At the r2SCAN meta-GGA level, an O atom (bonded to 2 Ga and 2 Zn; to 2 Ga and 1 Zn without the defect; 2.56 Å from the defect) at an O vacancy holding one H (charge +1; as H on metal; the missing O was bonded to 1 In and 2 Ga; nearest metals Ga at 1.8 Å, Ga at 2.0 Å, In at 2.5 Å, In at 3.2 Å and Zn at 3.2 Å) in amorphous InGaZnO4 quenched at 270 K/ps (remark: such values missed their lab check; a learned potential made the glass; includes a lasting rearrangement of the glass) shows a quadrupole coupling C_Q of ¹⁷O of 4.00 MHz and a field-gradient asymmetry η of 0.44.